crystal  case  method  remark  smallest-magnitude principal value of the ²⁷Al hyperfine tensor [MHz]  intermediate-magnitude principal value of the ²⁷Al hyperfine tensor [MHz]  largest-magnitude principal value of the ²⁷Al hyperfine tensor [MHz]
wurtzite aluminium nitride  defect pair of sulfur at the nitrogen position and sulfur at the nitrogen position, charge -1, spin 1/2, about Cs symmetry, nucleus: Al with 3 N at 1.89 to 1.90 Å and 1 S at 2.25 Å, with the most spin  hybrid DFT (HSE06)  the isotropic part lacks core polarization  263  264  356